Calculated properties

Q: What does PBEsol give for monoclinic HfO2 (P21/c) (pinned to the (011) surface mesh of the polar phase at -3% biaxial strain, own lowest-energy film orientation) (remark: not checked against measurements)?
A: The calculated electronic band gap is 4.2 eV.

Q: What does PBEsol give for monoclinic Hf0.5Zr0.5O2, space group P21/c, doped with calcium (3.12% of cation sites) and containing 1.56% compensating oxygen vacancies (Zr16Hf15CaO63 SQS supercell, one configuration, matched to the polar phase's (111) plane at +2% biaxial strain, own lowest-energy orientation) (remark: not checked against measurements)?
A: The calculated electronic band gap (counting any defect levels) is 3.6 eV.

Task: estimate the HSE06 on r2SCAN+rVV10 geometries result for w-AlN:Sc with Sc at 25% of cation sites ((0001) thin film, in-plane biaxial strain -1%, one Al36Sc12N48 quasirandom supercell, homogeneous ferroelectric switching along the path through the planar h-BN-like configuration).
Answer: calculated electronic band gap (at the transition state) 2.8 eV

Task: estimate the LDA result for antipolar orthorhombic (Pbca) HfO2 doped with 6.25 cat.% Si (Hf30Si2O64 SQS supercell, one configuration, matched to the polar phase's (001) plane at +3% biaxial strain, own lowest-energy orientation) (remark: not checked against measurements).
Answer: calculated electronic band gap (counting any defect levels) 3.8 eV